We ran ωB97M-V/SMD//B3LYP-D4 on the aqueous cleavage of the Si-H bond of Si(OSiH3)2(SiH3)-H (a cluster model of silicon's native oxide) by HF (3 further explicit waters, etchant at 1 mol/L, associative path) (remark: this method missed its lab check; the change with temperature is unreliable) and found that its Gibbs free energy of activation ΔG‡ at 80 °C for the greatest climb from the reactants or any previously reached minimum is 87.8 kJ/mol and its base-10 logarithm of the per-bond Eyring rate in s⁻¹ at 80 °C and an etchant concentration of 1 mol L⁻¹ is -0.1.
We ran ωB97M-V/SMD//B3LYP-D4 on the aqueous oxidation of the Si-H bond of Si(SiH3)3-H (a cluster model of silicon) by HO2⁻ (3 further explicit waters, etchant at 1 mol/L, multistep oxidation) (remark: this method missed its lab check; the change with temperature is unreliable; probably too high, as this functional overestimates saddles with a long O-O bond) and found that its Gibbs free energy of activation ΔG‡ at 80 °C for the greatest climb from the reactants or any previously reached minimum is 100.3 kJ/mol and its base-10 logarithm of the per-bond Eyring rate in s⁻¹ at 80 °C and an etchant concentration of 1 mol L⁻¹ is -2.0.